* H adsorbed on clean Ru(10$\bar{1}$0), coverage 17.4 nm⁻², 0.92 nm² cell: r2SCAN+rVV10 (remark: from a provisional projection; r2SCAN+rVV10's magnetism here may be an artefact) mean ICOHP in the starting surface of the ruthenium–ruthenium back bonds that remain intact, surface Ru subsequently bonded to 2 added H -1.56 eV, mean ICOHP of remaining ruthenium–ruthenium back bonds after the modification at surface Ru attached to 2 added H -1.48 eV